First-principles data

[DFT-r2SCAN] rhombohedral LaAlO3 in R-3c, N on O's site next to interstitial H, in its lowest form at each charge (remark: rough, as the host's stress is far from linear; the pair may not be bound; not checked against measurements): linear pressure coefficient of ε(0/-2) − E_VBM = 14 meV/GPa, d(E_C − E_T)/dp, 0/-2 level = -20 meV/GPa
[HSEsol] quartz (SiO2) in P3_221, #154, magnesium–sodium defect pair (Mg_Si–Na_i), global-minimum configuration found for each charge state (remark: depends on the cell's size; not checked against measurements): linear pressure coefficient of ε(0/-1) − E_VBM = -10 meV/GPa, d(E_C − E_T)/dp, 0/-1 level = 114 meV/GPa